Calculated properties

MgV2O4 [P3m1], Sn substituting for V (site 6 of 6), 1 in 12 / r²SCAN+SOC / DOS within ~0.4 eV of E_F: 0.388 states/eV per atom / M_tot per cell: 21 μB / highest spin magnetic moment among all atomic sites: 1.839 μB / maximum on-site orbital magnetic moment (absolute value): 0.051 μB